Calculations on a neutral Zr interstitial in Zr4GaSi [I422] (24-atom cell, from the pure elements) with r2SCAN+D3(BJ) yield an E_form of 5.1 eV.
With hybrid DFT (HSE06), we obtain for Cu substituting for Pd (8-fold site) in Ti3Pd4 [R-3] (1 in 16) a ΔE_sub of 1.1 eV.